DFT results

With HSE06, we obtain for the (11-20) surface of InAlBP3 (space group P3m1) (3.7 Å film) a computed band gap of 2.23 eV.
Calculations on the (110) surface of RbAuC2 (space group P4/mmm) (12.6 Å film) with SCAN yield a computed band gap of 2.22 eV.
Calculations on Nb₄VGe₃ (space group I4/mcm, No. 140) with HSE12s yield a computed band gap of 0.00 eV.
With EV93, we obtain for the (11-20) surface of ErTlSe2 (space group R-3m) (4.1 Å film) a computed band gap of 0.17 eV.
Calculations on Y₂SnN(10-10) surface (space group P6₃/mmc, No. 194) (15.1 Å film) with LDA yield a computed band gap of 0.00 eV.
With PBEsol, we obtain for FeTi₂O₅ (space group Cmcm, No. 63) a computed band gap of 0.00 eV.
Calculations on ordered Ta₀.₅Nb₀.₅As (space group Pc, No. 7) with HSE06 yield a computed band gap of 0.00 eV.
Calculations on Ag₁₂SnSb₃ (space group Fmm2, No. 42) with r2SCAN yield a computed band gap of 0.00 eV.